Simulation summary

Compound; Symmetry; Case; observed; Functional; Result
ZnSnO3; Amm2; -; ZnSnO3 (phase not stated): band gap = 3.5 eV (1e+20 carriers per cm³); HSE06; calculated band gap 2.18 eV
Co2TaSi2; I4/mmm; -; -; r2SCAN+SOC; V/N 12.4 A^3/atom
Sr2CaPbTe4; P2/m; +1% [001] uniaxial strain; -; LDA; "strain energy E_s 0.497 meV atom⁻¹; uniaxial stress (tension positive) 0.480 GPa"
TaNbCN; Imm2; -; -; LDA; V/N 10.8 A^3/atom